DFT results

HSE06+D3 predicts that HfSe3 [P21/m] (+1.5% uniaxial strain along [010], other dimensions held) has a theoretical band gap of 1.13 eV. As measured, unstrained HfSe3 (ZrSe3 type, P21/m) has an optical gap of 1.02 eV (diffuse reflectance spectroscopy).

MGGAC gives CoPO [P2<sub>1</sub>3] an electron effective mass of 1.99 m_e.

r²SCAN gives ordered RbKPbSn<sub>0.5</sub>Si<sub>0.5</sub> [Amm2] a formation energy of -0.05 eV/atom.

MS0 predicts that SiO2 [P21] (+1.5% shear strain between [100] and [010]) has a hole mass (harmonic mean over directions) of 2.771 m_e, an energy relative to the unstrained cell of 0.312 meV/atom and a shear stress of 0.423 GPa.